r²SCAN run on MgMnO5P (space group C2/c, No. 15) finished: density = 3.65 g/cm³, energy above competing phases = 20 meV/atom, cohesive energy = 5.35 eV/atom
r²SCAN run on orthorhombic perovskite calcium zirconium sulfide finished: density = 3.39 g/cm³, energy above competing phases = 25 meV/atom, cohesive energy = 5.36 eV/atom
GGA-PBE run on famatinite Cu3SbS4 (space group I-42m) finished: density = 4.58 g/cm³, energy above competing phases = -6 meV/atom, cohesive energy = 3.42 eV/atom, states at Fermi level = 0.288 per eV per atom; vs measured: density = 4.58 g/cm³ (famatinite)
r2SCAN+U run on Mo3Nb2O14 (space group Cm, No. 8) finished: density = 4.33 g/cm³, energy above competing phases = 31 meV/atom
r²SCAN run on Co2LaAsN (space group Cmcm, No. 63) finished: density = 7.85 g/cm³, energy above competing phases = 19 meV/atom, cohesive energy = 4.95 eV/atom, states at Fermi level = 0.53 per eV per atom
r²SCAN run on RuNaO3 (space group Fd-3m, No. 227) finished: density = 4.45 g/cm³, energy above competing phases = 51 meV/atom, cohesive energy = 4.51 eV/atom
r2SCAN+rVV10 run on NiAs-type magnesium polonide (space group P6_3/mmc, No. 194) finished: density = 6.81 g/cm³, cohesive energy = 2.85 eV/atom; vs measured: density = 6.7 g/cm³ (NiAs type, calculated from lattice parameters)
r2SCAN+rVV10 run on Sn2Bi3Ag3Se8 (space group C2/m, No. 12) finished: density = 7.56 g/cm³, cohesive energy = 3.20 eV/atom, states at Fermi level = 0.04 per eV per atom